First-principles data

the aqueous cleavage of the Si-O bond of Si(OH)3-OH by acetic acid, 3 further explicit waters, etchant at 1 mol/L, associative path by PBE0-D3(BJ)/SMD//B3LYP-D4 (remark: this method missed its lab check; no saddle was found, so a constrained structure stands in for it) -> Gibbs energy of the first transition state relative to the separated reactants (Si-O forms, 25 °C) 62.8 kJ/mol